Computed values

monoclinic hafnium dioxide (P2$_{1}$/c, No. 14), (Y$_{\mathrm{Hf}}$–Cu$_{\mathrm{i}}$) defect complex, charge +1, spin 1/2, about C1 symmetry, nucleus: Hf with 7 O at 2.05 to 2.23 Å and 1 Cu at 2.55 Å, 2.55 Å from the atom with the most spin / PBEsol on HSE06 geometries (remark: hardly checked against measurements for such a metal; the isotropic part lacks core polarization) / Hf-177 isotropic HFCC: -5.69 MHz / ¹⁷⁷Hf dipolar HFC A$_{dip}$ (A∥ = A$_{iso}$ + 2A_dip): -0.23 MHz
•C≡Si_3 centre near the polar-face 4H-SiC/SiO$_{2}$ interface, 0.8 Å into the 4H-SiC from interface 2, the C face, (000-1), of 4H-SiC against SiO2, total charge 0, reaction: C• + H2S → C-SH + H / HISS + transition-state theory with a kT/h prefactor (remark: one path at one site in one model; the bonds that change differ from those named; not checked against measurements) / log10(k$_{f}$/s⁻¹) with zero-point energy correction at 125 °C: -14.0 / log10(k$_{f}$/s⁻¹) with zero-point energy correction at 400 °C: -2.8
w-aluminium nitride, Ti$_{\mathrm{Al}}$, charge -1, spin 1, about C3v symmetry, nucleus: N with 3 Al at 1.83 to 1.85 Å and 1 Ti at 2.07 Å, 2.07 Å from the atom with the most spin, mean of 3 alike / PBEsol on HSE06 geometries / a$_{iso}$(¹⁴N): -1.79 MHz / ¹⁴N dipolar HFCC A$_{dip}$ (A∥ = A$_{iso}$ + 2A_dip): 0.61 MHz / e²Qq/h (¹⁴N): -0.50 MHz / local spin population from Voronoi analysis: 0.045 electrons
O_i in a-InGaZnO$_{4}$, at a site where it rests at charge 0 as a peroxide ion, with O bonded to Ga at 1.94 Å, Ga at 2.32 Å, and O bonded to Ga at 1.89 Å, Zn at 2.27 Å, Zn at 2.36 Å, Fermi level at the conduction band minimum, against ½O2 / HSE06 (relaxed in HSE06) (remark: a learned potential made the glass; not checked against measurements, and a related check on crystals missed; one site in one model) / formation energy in charge state -2: -1.30 eV
Mn diffusion along the Σ9 (111)/(-1-15)[1-10] asymmetric tilt grain boundary in fcc Cu / r²SCAN (remark: this method missed its lab check; metastable, as the host can rebuild around the defect) / E$_{seg}$ relative to the most stable bulk Cu site (negative = bound): -0.26 eV
Al(C$_{2}$H$_{5}$)$_{3}$ on the Al/Cu-terminated (101) facet of the θ phase of CuAl$_{2}$ / r2SCAN+rVV10//rev-vdW-DF2 (remark: the same calculation in rev-vdW-DF2 missed its lab check; some starts fell apart, so it may be short-lived) / E$_{ads}$ (negative if bound): -1.39 eV / formation energy relative to Al(s), CH$_{4}$(g) and H$_{2}$(g): 3.49 eV
wurtzite AlN with In on 12.5% of the cation sites and Y on 12.5% of the cation sites, stress-free, one quasi-random Al36In6Y6N48 cell, lowest unconstrained path found for polarization reversal in 48 formula units / r2SCAN+rVV10 (remark: not checked against measurements) / switching barrier E$_{b}$: 78.2 meV per formula unit
decomposition of CH$_{3}$CHCH* into CH$_{2}$CHCH* and H* over Ni/Si-terminated NiSi(010) (lattice constants ordered b < a < c) / r2SCAN+rVV10//rev-vdW-DF2 (remark: not checked against measurements) / energy of reaction with all species adsorbed separately: -0.30 eV
wurtzite GaN (P63mc), Fe on Ga's site next to Sc on Ga's site, charge 0, spin 5/2, about C1 symmetry, nucleus: Ga with 4 N at 1.93 to 1.96 Å, 3.24 Å from the atom with the most spin / DD-PBE0 on HSE06 geometries (remark: the isotropic part lacks core polarization) / ⁶⁹Ga isotropic hyperfine coupling: 8.38 MHz / axial hyperfine coupling constant b of ⁶⁹Ga (with A∥ = a + 2b): 1.03 MHz
the reaction CH3CCH* → CH2CCH* + H* on Al-terminated Ni2Al3(10-11) / optB88-vdW//rev-vdW-DF2 (remark: the same calculation in rev-vdW-DF2 missed its lab check) / activation energy from the adsorbed reactant: 1.16 eV / E$_{TS}$ − E(gas-phase reactant): -1.55 eV
zirconium disilicide (Cmcm, No. 63), W$_{\mathrm{Si}}$, the lowest of the inequivalent sites, rich limits set by the pure elements or spontaneous vacancies, ignoring other compounds / optB86b-vdW on r2SCAN geometries (remark: not checked against measurements) / heat of solution of bulk tungsten at the Zr-rich limit: 1.41 eV / heat of solution of bulk tungsten at the Si-rich limit: 2.41 eV
interstitial Ir in a-SiOₓ with stoichiometry parameter x = 1.75, charge -1, Fermi level at mid-gap, mean over cells' lowest sites / r²SCAN (remark: not checked against measurements; the glass is a bond-switching model) / solution energy relative to bulk Ir: 2.65 eV / solution energy relative to an isolated Ir atom: -4.45 eV